Simulation summary

## α-cristobalite SiO$_{2}$(101) with 4.9 Q³ silanols/nm², surface O atom (bonded to Si, and to Hf of the adsorbate; 0.4 Å below the adsorbate-free surface's top heavy atom) beside the adsorbed product of the step Hf-O-H* + ZrCl4 → Hf-O-ZrCl3* + HCl (earlier: HfCl4 binds at O-H and loses Cl as HCl, then H2O replaces the grafted group's Cl with OH, releasing HCl (three times)), adsorbed at a surface density of 0.61 × 10¹⁴ per cm²
PBEsol ΔSCF on r2SCAN+rVV10 geometries results
remark: its lab check passed, but had no case like this; the product may have lower forms
O 1s XPS binding energy referred to the vacuum level of the surface before adsorption and calibrated to a single measured peak: 537.39 eV
O 1s core-level shift with respect to the substrate line: -0.55 eV

## bare MgO(100), surface O atom (bonded to 4 Mg, and to Ti of the adsorbate; 0.4 Å above the adsorbate-free surface's top heavy atom) beside intact adsorbed Ti(NMe2)4, coverage 0.71 per nm²
HSE06 ΔSCF on r2SCAN+rVV10 geometries results
remark: its lab check passed, but had no case like this
O 1s XPS binding energy referred to the vacuum level of the surface before adsorption and calibrated to a single measured peak: 533.79 eV
O 1s core-level shift with respect to the substrate line: 0.09 eV

## bare amorphous InGaZnO4, O atom (bonded to Ru, and to Ga of the surface) of intact adsorbed RuO4, coverage 0.86 per nm²
PBEsol ΔSCF on r2SCAN+rVV10 geometries results
remark: its lab check passed, but had no case like this; one small patch, and a learned potential made the glass; less sure, as electrons probably drifted into a level that the hole pulls down
O 1s XPS binding energy referred to the vacuum level of the surface before adsorption and calibrated to a single measured peak: 536.45 eV
O 1s core-level shift with respect to the substrate line: 0.36 eV

## OH-terminated amorphous HfO$_{2}$ (6.7 OH nm⁻²), O atom (bonded to C and Al, and to Hf of the surface) of intact adsorbed AlMe2(OiPr), adsorbed at a surface density of 0.84 × 10¹⁴ per cm²
HSE06 ΔSCF on r2SCAN+rVV10 geometries results
remark: its lab check passed, but had no case like this; one small patch, and a learned potential made the glass
O 1s XPS binding energy referred to the vacuum level of the surface before adsorption and calibrated to a single measured peak: 535.87 eV
O 1s core-level shift with respect to the substrate line: 1.52 eV

## pristine Mo(110), O atom (bonded to H and C, and to Mo of the surface) of intact adsorbed CF3COOH, adsorbed at a surface density of 0.89 × 10¹⁴ per cm²
PBEsol ΔSCF on r2SCAN+rVV10 geometries results
remark: its lab check passed, but had no case like this
Fermi-referenced O 1s XPS binding energy calibrated to a single measured peak: 533.39 eV

## pristine W(110), O atom (bonded to C, and to 2 W of the surface) of intact adsorbed HCOOH, adsorbed at a surface density of 0.88 × 10¹⁴ per cm²
PBEsol ΔSCF on r2SCAN+rVV10 geometries results
remark: its lab check passed, but had no case like this
Fermi-referenced O 1s XPS binding energy calibrated to a single measured peak: 531.83 eV

## bare α-Al2O3(1-102), surface O atom (bonded to 4 Al; 2.1 Å below the surface's top heavy atom; one of 10 alike)
HSE06 ΔSCF on r2SCAN+rVV10 geometries results
O 1s XPS binding energy on the vacuum scale with single-line experimental calibration: 536.04 eV
O 1s core-level shift with respect to the substrate line: 0.13 eV

## Ru(0001) surface with a monolayer of hydrogen adsorbed at fcc hollow sites, O atom (in C3H2CoNO4; bonded to N, and to 2 Ru of the surface) of reacted Co(CO)3(NO) (turned into C3HCoNO4 (with H from the slab, on H and Ru)), adsorbed at a surface density of 0.99 × 10¹⁴ per cm²
RPBE ΔSCF on r2SCAN+rVV10 geometries results
remark: its lab check passed, but had no case like this; other products may be lower
Fermi-referenced O 1s XPS binding energy calibrated to a single measured peak: 531.18 eV

## pristine Ir(111), O atom (bonded to S) of intact adsorbed SO2, adsorbed at a surface density of 0.98 × 10¹⁴ per cm²
RPBE ΔSCF on r2SCAN+rVV10 geometries results
Fermi-referenced O 1s XPS binding energy calibrated to a single measured peak: 530.04 eV

## bare (100)-oriented silicon surface with asymmetric dimers in a primitive (2×2) pattern, O atom (in C5O5W; bonded to C, and to Si of the surface) of reacted W(CO)6 (split into C5O5W (on Si) and CO (on Si)), adsorbed at a surface density of 0.85 × 10¹⁴ per cm²
r2SCAN ΔSCF on r2SCAN+rVV10 geometries results
remark: its lab check passed, but had no case like this; other products may be lower
O 1s XPS binding energy referred to the vacuum level of the surface before adsorption and calibrated to a single measured peak: 538.61 eV

## bare RuAl(110), O atom (in CHO2; bonded to H and C) of reacted HCOOH (split into CHO2 (on Al and Ru) and H (on Ru)), coverage 1.00 per nm²
RPBE ΔSCF on r2SCAN+rVV10 geometries results
remark: its lab check passed, but had no case like this; other products may be lower
Fermi-referenced O 1s XPS binding energy calibrated to a single measured peak: 532.77 eV

## bare w-ZnO(10$\bar{1}$0), surface O atom (bonded to 3 Zn; level with the surface's top heavy atom; one of 8 alike)
HSE06 ΔSCF on r2SCAN+rVV10 geometries results
O 1s XPS binding energy on the vacuum scale with single-line experimental calibration: 534.64 eV
O 1s core-level shift with respect to the substrate line: -0.74 eV

## HfO$_{2}$/SiO$_{2}$ on (001) Si$_{0.75}$Ge$_{0.25}$ coherently strained to silicon, mean line of the regular O atoms inside the amorphous SiO2 on the channel's lower face in a stack
PBEsol ΔSCF on HSE06 geometries results
remark: one small model of the interface; the alloy is an ordered stand-in; includes this model's interface dipole
O 1s BE referenced to the Si$_{0.75}$Ge$_{0.25}$ VBM (calibrated to a single experimental peak): 532.70 eV